Calculated properties

- orthorhombic perovskite HoTiO3, compare: elements: PBEsol (remark: 4f moments left out) largest atomic magnetic moment calculated with the PBEsol functional 0.61 Bohr magnetons